DFT results

DFT-HSE06 gives a nitrogen vacancy defect paired with arsenic replacing nitrogen (v_N–As_N) in GaN (charge 0, spin 1/2, about Cs symmetry, nucleus: Ga with 4 N at 1.94 to 1.96 Å, 5.56 Å from the atom with the most spin, mean of 2 alike) (remark: the isotropic part lacks core polarization) a gallium-69 contact hyperfine constant of 33.8 MHz and an axial hyperfine coupling constant b of ⁶⁹Ga (with A∥ = a + 2b) of 1.71 MHz.